Within SevenNet-0 (machine-learned potential), copper incorporated on the tin sublattice (site 1 of 2) in Sn3PbTe4 [Cmmm, orthorhombic] (1 of 12 replaced) is found to have a ΔE_sub of 0.84 eV. Ga substituting for Cd (site 2 of 2) in Cd2HgSe3 [R3] (1 in 8) was studied in PET-OMat-S (machine-learned potential), where its ΔE_sub equals 0.29 eV. Within r²SCAN, Se substituting for P (site 3 of 3) in La2Ni4GeP3 [Cmm2] (1 in 9) is found to have a ΔE_sub of 0.30 eV. Within LDA, hafnium incorporated on the scandium sublattice in InCuSc [P63/mmc, hexagonal] (1 of 12 replaced) (remark: doubtful: it includes the strain energy of another functional's geometry) is found to have a ΔE_sub of 0.48 eV. Palladium incorporated on the iridium sublattice (site 1 of 3) in Ir4MgSr2Sb3 [C222, orthorhombic] (1 of 12 replaced) was studied in LDA (remark: doubtful: it includes the strain energy of another functional's geometry), where its ΔE_sub equals -0.53 eV. Germanium incorporated on the aluminum sublattice (site 2 of 2) in ordered Sc3In0.25Al0.75 [P4/mmm, tetragonal] (1 of 6 replaced) was studied in HSE06, where its ΔE_sub equals -0.40 eV. Silicon incorporated on the gallium sublattice (site 4 of 6) in Ga3P2As [P3m1, trigonal] (1 of 18 replaced) was studied in PBEsol, where its ΔE_sub equals 1.30 eV. Within r2SCAN+SOC, gold incorporated on the silver sublattice in Al3Ag2Sr [P6/mmm, hexagonal] (1 of 12 replaced) (remark: doubtful: it includes the strain energy of another functional's geometry) is found to have a ΔE_sub of -0.93 eV. Within MACE-MPA-0 (machine-learned potential), gold incorporated on the bismuth sublattice in Sc4GeCBi [P21/m, monoclinic] (1 of 4 replaced) is found to have a ΔE_sub of 0.47 eV. Arsenic incorporated on the tin sublattice in SnCu4Sb [F-43m, cubic] (1 of 4 replaced) was studied in PBEsol, where its ΔE_sub equals 0.37 eV. Within PET-OMat-S (machine-learned potential), palladium incorporated on the zinc sublattice (6-fold site) in Zn5Sr [P6/mmm, hexagonal] (1 of 30 replaced) is found to have a ΔE_sub of -1.14 eV. Copper incorporated on the tellurium sublattice (site 3 of 3) in alpha-As2Te3 [C2/m, monoclinic] (1 of 18 replaced) was studied in vdW-DF2 (remark: doubtful: it includes the strain energy of another functional's geometry), where its ΔE_sub equals 1.15 eV. Within optB88-vdW, sulfur incorporated on the arsenic sublattice in ZnPdLa2As2O2 [P-4m2, tetragonal] (1 of 8 replaced) (remark: doubtful: it includes the strain energy of another functional's geometry) is found to have a ΔE_sub of -1.35 eV. Aluminum incorporated on the germanium sublattice in CoCrGe [P63/mmc, hexagonal] (1 of 12 replaced) was studied in r²SCAN, where its ΔE_sub equals -0.05 eV. Antimony incorporated on the cadmium sublattice in Zn2SnCdTe4 [I-4, tetragonal] (1 of 4 replaced) was studied in SevenNet-0 (machine-learned potential), where its ΔE_sub equals 1.20 eV. Within r2SCAN+D3(BJ)-ATM, bismuth incorporated on the tellurium sublattice in CdCu2GeSe3Te [Cm, monoclinic] (1 of 4 replaced) (remark: doubtful: it includes the strain energy of another functional's geometry) is found to have a ΔE_sub of 1.36 eV. Tin incorporated on the palladium sublattice in Pd2Ta [Immm, orthorhombic] (1 of 18 replaced) was studied in TM (remark: doubtful: it includes the strain energy of another functional's geometry), where its ΔE_sub equals 0.18 eV. Aluminum incorporated on the indium sublattice (12-fold site) in In4Ca3Ge2 [P31m, trigonal] (1 of 12 replaced) was studied in HSE06 (remark: doubtful: it includes the strain energy of another functional's geometry), where its ΔE_sub equals 0.17 eV. Within PBEsol, niobium incorporated on the hafnium sublattice in SnZrHf [P31m, trigonal] (1 of 9 replaced) is found to have a ΔE_sub of 0.42 eV. Bismuth incorporated on the selenium sublattice (site 1 of 4) in HfSeTe [P3m1, trigonal] (1 of 16 replaced) was studied in LDA (remark: doubtful: it includes the strain energy of another functional's geometry), where its ΔE_sub equals 2.48 eV. Within vdW-DF3-opt1, Nb substituting for Ti in a sheet of TiPtSe4 (1 in 6) (remark: doubtful: it includes the strain energy of another functional's geometry) is found to have a ΔE_sub of 1.28 eV. Within r2SCAN+rVV10, zinc incorporated on the aluminum sublattice in AlFe2Ta [P4/mmm, tetragonal] (1 of 8 replaced) is found to have a ΔE_sub of 1.45 eV. Gallium incorporated on the silicon sublattice (9-fold site) in Ni6LaSi4 [P-6m2, hexagonal] (1 of 12 replaced) was studied in MACE-MPA-0 (machine-learned potential), where its ΔE_sub equals 0.86 eV. Within r²SCAN, cadmium incorporated on the platinum sublattice in PtN2 [Pa-3, cubic] (1 of 16 replaced) is found to have a ΔE_sub of 2.55 eV. Within PBEsol, lithium incorporated on the gallium sublattice in Ga3Pd4Ge [R3, rhombohedral] (1 of 12 replaced) is found to have a ΔE_sub of -0.38 eV. Within PET-OMat-S (machine-learned potential), phosphorus incorporated on the sulfur sublattice in Cd3BeS4 [P-43m, cubic] (1 of 16 replaced) is found to have a ΔE_sub of 1.94 eV. Within PET-OMAD-S (machine-learned potential), aluminum incorporated on the gallium sublattice in SnGa2Au2 [P63/mmc, hexagonal] (1 of 12 replaced) is found to have a ΔE_sub of -0.26 eV. Within PBEsol, phosphorus incorporated on the oxygen sublattice (4-fold site) in WCu2O5 [C2/m, monoclinic] (1 of 20 replaced) is found to have a ΔE_sub of 1.75 eV. Hafnium incorporated on the scandium sublattice in Cu6ScSi2 [P4/mmm, tetragonal] (1 of 4 replaced) was studied in SOGGA (remark: doubtful: it includes the strain energy of another functional's geometry), where its ΔE_sub equals 0.19 eV. Within PET-OMAD-S (machine-learned potential), In substituting for Sn (site 1 of 2) in Cd3Sn4HgTe8 [C2/m] (1 in 8) is found to have a ΔE_sub of -0.05 eV. Within PBEsol, Ge substituting for P (6-fold site) in In2PSb [P-1] (1 in 9) is found to have a ΔE_sub of 0.44 eV. Within LDA, potassium incorporated on the rubidium sublattice in NbRbOBr4 [C2, monoclinic] (1 of 4 replaced) (remark: doubtful: it includes the strain energy of another functional's geometry) is found to have a ΔE_sub of 0.06 eV.